HSE06-D3(BJ)//r²SCAN+rVV10 gives the reaction GeH3(g) + H* → GeH4(g) (abstraction by a radical) at a surface Sn atom next to Ge on H/Ge(001)-(2×1) (2.56 nm² cell) (remark: not checked against measurements) a net reaction energy including product desorption, from separated reactants to separated products of -0.91 eV, a product-complex energy relative to the separated reactants (products adsorbed, not yet desorbed) of -1.14 eV and an E_des of the gaseous product of 0.24 eV.

rev-vdW-DF2 predicts that the reaction Ni(CH3N(CH3)CH2C(CH3)O)(dmap)* → Ni(dmap)* + CH3N(CH3)CH2C(CH3)O* on Al-terminated Ni2Al3(10-11) (dmap: 1-dimethylamino-2-propoxide) (remark: this method puts whole depositions too far uphill; a bond is so stretched that an adsorbate may be little more than its pieces) has an energy of reaction with all species adsorbed separately of -1.19 eV.

r²SCAN-D4/SMD//B3LYP-D4 predicts that the aqueous reaction H3PO4 + Sc(OH)2(NHScF2(H2O))(H2O) → ScF2(OP(O)(OH)2)(H2O) + Sc(OH)2(NH2)(H2O) (undissociated molecules at 1 mol/L in pure water, no explicit solvent) (remark: checked against only a few measurements) has a Gibbs free energy of reaction at 25 °C of -93.0 kJ mol⁻¹.

HSE06 on r²SCAN geometries gives an O atom (bonded to 4 Zn at 1.98 to 2.11 Å) in amorphous In-Zn-O with In:Zn = 1:3 (defect-free, quenched sample 5) (remark: such values missed their lab check; a learned potential made the glass) a NQCC C_Q for ¹⁷O of -2.23 MHz.

r²SCAN+rVV10 predicts that the band of the O-H stretch of OH bonded to two Zn (one mode per cell) at the reacting site before the step O-H* + Si(OEt)4 → O-Si(OEt)3* + EtOH on amorphous InGaZnO4 with 6.9 OH/nm² (1.2 nm² cell) (remark: not checked against measurements; one small patch, and a learned potential made the glass) has an out-of-plane IR intensity per cell of 13 km/mol.

r²SCAN molecular dynamics gives one impact of a neutral 25 eV Ar atom on amorphous Al2O3 with no surface termination (incident along the normal, on a line that passes 0.83 Å from O 1.5 Å below the top and 1.21 Å from Al 1.9 Å below the top, slab at 0 K, depths below the host's highest atom, negative above it) (remark: one trajectory, not a mean; a learned potential made the glass) an instantaneous slab kinetic energy (t = 1.2 fs) of 0.00 eV, an instantaneous slab kinetic energy (t = 7.1 fs) of 0.00 eV, an instantaneous slab kinetic energy (t = 13.1 fs) of 0.07 eV, an instantaneous slab kinetic energy (t = 19.7 fs) of 2.31 eV, an instantaneous slab kinetic energy (t = 21.2 fs) of 3.70 eV and an instantaneous slab kinetic energy (t = 30.4 fs) of 9.22 eV.

r²SCAN predicts that Hf0.5Zr0.5O2 in the tetragonal P42/nmc phase with 6.25% yttrium and 6.25% tantalum substitution on the cation sublattice (clamped to the polar phase's (001) plane at 0% biaxial strain, in its own lowest orientation, one quasi-random Hf14Zr14Y2Ta2O64 cell) (remark: not checked against measurements) has a calculated bandgap energy (counting any defect levels) of 4.5 eV.

RPBE on r²SCAN geometries predicts that the recoil ejection of HfF from the surface of monoclinic HfO2(-111), bare before 3.1 nm⁻² of HF was added (kick along the outward normal to the group HfF as a whole, which has 5 Hf-O bonds to the surface and whose Hf lies 2.23 Å below the highest atom, 1.31 nm² cell at 0 K) (remark: not checked against measurements) has a rigid separation energy of neutral HfF from the surface (no atoms relaxed) of 17.49 eV.

r²SCAN molecular dynamics gives one impact of a neutral 50 eV Ar atom on α-cristobalite SiO2(101) with 4.9 single silanols per nm², after adding 2.5 HF per nm² (incident along the normal, aimed at a point 0.1 Å from the highest Si atom, on a line that passes 0.65 Å from F 0.4 Å above the top and 0.10 Å from Si 1.1 Å below the top, slab at 0 K, depths below the host's highest atom, negative above it) (remark: the total energy wasn't well conserved; one trajectory, not a mean) a projectile KE after 0.8 fs of 50.01 eV, a projectile KE after 5 fs of 49.85 eV, a projectile KE after 9.2 fs of 48.12 eV, a projectile KE after 13.4 fs of 37.80 eV, a projectile KE after 16.1 fs of 27.06 eV and a projectile KE after 19.2 fs of 19.82 eV.

r²SCAN on r²SCAN+rVV10 geometries gives a surface Zr atom (bonded to 6 O, and to S of the adsorbate; 1.1 Å below the adsorbate-free surface's top heavy atom) beside reacted EtSH (split into C2H5S (on Zr) and H (on O)) on bare monoclinic ZrO2(001) (coverage 0.93 per nm²) (remark: the surface is metastable, as it has a lower form; other products may be lower) a net Bader charge of the zirconium atom in the ground state of 2.59 e and a Bader charge of Zr with the core hole (hole charge included) of 2.57 e.

r²SCAN gives Pb diffusion in bulk Rh (remark: this method missed its lab check) a substitutional Pb energy relative to the most stable Pb site there of 0.00 eV and an excess energy of the Pb_Rh–V_Rh defect complex over the most favorable Pb state there of 1.30 eV.

HSE06 on r²SCAN geometries predicts that a Ga atom (bonded to 4 O; 3.74 Å from the defect) at an O vacancy (charge 0; the missing O was bonded to 1 Ga and 3 Zn; nearest metals Ga at 1.4 Å, Zn at 1.7 Å, Zn at 1.7 Å, Zn at 2.3 Å and Zn at 3.3 Å) in amorphous oxide with a metal composition of In:Ga:Zn = 1:1:2 (remark: such values missed their lab check; a learned potential made the glass) has a ⁷¹Ga quadrupole coupling constant (C_Q) of 22.8 MHz.